Computed values

crystal & case & theory & remark & result \\
\hline
a-SiO$_2$ with a free-OH surface coverage of 1.4 groups/nm² & etch step (*O)Si(OH)3 + H2O(g) + H2O(g) → *OH + H2O(g) + Si(OH)4(g) (H2O breaking the last Si-O back bond, with a second H2O as the proton's relay; once the site has reacted with 2 H2O), reaction site: Si, initial bonds to O: 1.62, 1.62, 1.63 and 1.64 Å, bond broken: 1.64 Å, cell area: 1.45 nm² & rev-vdW-DF2//r2SCAN+rVV10 & r2SCAN+rVV10 missed its lab check on barriers; a higher saddle may lie on the way; one patch of a glass that a learned potential made; one site of one small amorphous model; the surface is metastable, as it has a lower form & activation barrier (from the adsorbed state) 1.07 eV; transition-state energy (relative to the separated reactants) -0.12 eV; reverse barrier (from the adsorbed products) 0.66 eV; overall barrier (largest rise from any state to a later one, desorption included) 2.06 eV \\
I-terminated Si(100)-(2×1) (one I per dimer atom) & etch step (*Si)2(*SiI)SiI + HF(g) → (*Si)2(*SiI)SiF + HI(g) (HF replacing I), simulation cell of 1.18 nm² & HSE06-D3(BJ)//r2SCAN+rVV10 with a CCSD(T) cluster correction & r2SCAN+rVV10 missed its lab check on barriers; includes the strain of a crowded layer & activation barrier (from the adsorbed state) 1.53 eV; transition-state energy (relative to the separated reactants) 1.35 eV; reverse barrier (from the adsorbed products) 1.86 eV \\